Simulation summary

AuScTe$_{2}$ in R-3m by PBEsol -> density of states within about 0.2 eV of the Fermi level 0.192 states/eV per atom, mean Fermi velocity 3.989 10⁵ m/s
NiAl in C2/m by PBEsol -> density of states within about 0.2 eV of the Fermi level 0.398 states/eV per atom
Mo$_{2}$V$_{7}$ in C2/m, at 6 gigapascals by LDA -> density of states within about 0.2 eV of the Fermi level 1.321 states/eV per atom
PtCoCd$_{2}$N in P4/mmm by PBEsol -> density of states within about 0.2 eV of the Fermi level 0.457 states/eV per atom, elastic constant C11 181.1 GPa, elastic constant C12 79.09 GPa, elastic constant C13 105.7 GPa, elastic constant C33 433.9 GPa, elastic constant C44 40.64 GPa
Ni$_{4}$PdCo$_{3}$ in Pmm2 by optPBE-vdW -> density of states within about 0.2 eV of the Fermi level 1.151 states/eV per atom, spin polarisation near the Fermi level -73.93 %, largest spin moment on one atom 1.717 μB
InAl3Se2Te4 in Imm2, on the lattice of InSb3Se2Te4 by PBEsol (remark: doubtful: a control may not isolate what it is meant to, or may not be quite as described) -> density of states within about 0.2 eV of the Fermi level 0.485 states/eV per atom
Ag$_{2}$Pd$_{3}$ in P4/mmm by MVS -> density of states within about 0.2 eV of the Fermi level 0.770 states/eV per atom
Al$_{2}$Li$_{5}$Ca$_{2}$ in P4/mmm by PBEsol+SOC (remark: doubtful) -> density of states within about 0.2 eV of the Fermi level 0.519 states/eV per atom
Mo$_{3}$Ta$_{2}$ in C2/m by r²SCAN -> density of states within about 0.2 eV of the Fermi level 0.529 states/eV per atom
InAuSe$_{2}$ in R-3m by vdW-DF2 -> density of states within about 0.2 eV of the Fermi level 0.215 states/eV per atom, mean Fermi velocity 2.953 10⁵ m/s
ordered In$_{0.5}$Al$_{0.5}$As$_{0.5}$Sb$_{0.5}$ in P4/mmm by HSE12 -> density of states within about 0.2 eV of the Fermi level 0.424 states/eV per atom, mean Fermi velocity 8.795 10⁵ m/s
ZrSeTe in C2/m, uniaxial [010] strain of +1.6%, laterally clamped by rev-vdW-DF2 -> density of states within about 0.2 eV of the Fermi level 0.161 states/eV per atom, energy relative to the unstrained cell 1.635 meV/atom, uniaxial stress, positive in tension 1.275 GPa
Hf$_{4}$C$_{3}$O in Cmmm by rSCAN -> density of states within about 0.2 eV of the Fermi level 0.211 states/eV per atom
D019 Ir$_{3}$W, biaxial ε$_{∥}$ = +0.8%, (11-20) plane by r²SCAN -> density of states within about 0.2 eV of the Fermi level 0.526 states/eV per atom, energy relative to the unstrained cell 4.459 meV/atom, mean in-plane stress, positive in tension 6.047 GPa
GaHfS$_{2}$ in R-3m by MS1 -> density of states within about 0.2 eV of the Fermi level 0.438 states/eV per atom, mean Fermi velocity 5.641 10⁵ m/s
In$_{2}$PdPtLa in P4/nmm by PBEsol -> density of states within about 0.2 eV of the Fermi level 0.686 states/eV per atom
Zn$_{6}$Sr in P4/mmm by PBEsol -> density of states within about 0.2 eV of the Fermi level 0.489 states/eV per atom
Cu$_{4}$CoPd in Pmmm by PBEsol+SOC -> density of states within about 0.2 eV of the Fermi level 0.798 states/eV per atom, largest spin moment on one atom 1.476 μB, largest orbital moment on one atom, in size 0.135 μB
AgCo$_{3}$Ir$_{2}$ in P3m1 by PBEsol+SOC -> density of states within about 0.2 eV of the Fermi level 1.119 states/eV per atom, largest spin moment on one atom 1.725 μB, largest orbital moment on one atom, in size 0.107 μB
IrFeCaGe$_{2}$ in I-4m2 by LAK -> density of states within about 0.2 eV of the Fermi level 0.448 states/eV per atom, spin polarisation near the Fermi level -2.41 %, largest spin moment on one atom 3.003 μB
Fe$_{2}$MnSi in Fm-3m, +2% equibiaxial strain in (001), other strain components zero by PBEsol -> density of states within about 0.2 eV of the Fermi level 0.990 states/eV per atom, mean Fermi velocity 1.317 10⁵ m/s, spin polarisation near the Fermi level 97.16 %, largest spin moment on one atom 2.499 μB, magnetocrystalline anisotropy (positive for an easy axis) 0.003 meV/atom, magnetocrystalline anisotropy per volume (positive for an easy axis) 0.046 MJ/m³
Ti$_{2}$HfTe$_{6}$ in P-31m by optB88-vdW (remark: doubtful: the average over energy may be far from the value at the Fermi level itself, and can even change the other way) -> density of states within about 0.2 eV of the Fermi level 0.462 states/eV per atom
ordered Zr$_{0.5}$Ti$_{0.5}$Pd in P4/mmm, -1.5% equibiaxial strain in (001), other strain components zero by LAK -> density of states within about 0.2 eV of the Fermi level 0.818 states/eV per atom, mean Fermi velocity 4.134 10⁵ m/s, energy relative to the unstrained cell 7.582 meV/atom, mean in-plane stress, positive in tension -4.696 GPa
Cr$_{7}$Ge in Pm-3 by LDA -> density of states within about 0.2 eV of the Fermi level 0.984 states/eV per atom